Calculated properties

gaseous TaOBr⁺, doublet, cation of: bromooxotantalum
functional: ωB97X-D3(BJ)
Hirshfeld charge on the Ta atom: 1.14 e
Hirshfeld charge on the O atom: -0.25 e
Hirshfeld charge on the Br atom: 0.11 e
Hirshfeld spin population on the Ta atom: 1.01
Hirshfeld spin population on the O atom: -0.02
Hirshfeld spin population on the Br atom: 0.00